## Ba2HFCl2 in P-4m2, No. 115
PBE+D3(BJ) results
remark: doubtful: it includes the strain energy of another functional's geometry
energy of mixing from BaFCl and BaHCl in the P4/nmm structure: 0.626 meV/atom